First-principles data

[PET-OMat-S (machine-learned potential)] TaGa2Al in I-4m2, #119: bulk modulus = 133 GPa
[PBEsol] ordered CuCl0.5Br0.5 in Pmc21, #26: bulk modulus = 58 GPa
[PBEsol] Mg6TeSeO12 in R-3, #148: bulk modulus = 132 GPa
[PBEsol] LaB2C2 in P4/mbm, #127: bulk modulus = 173 GPa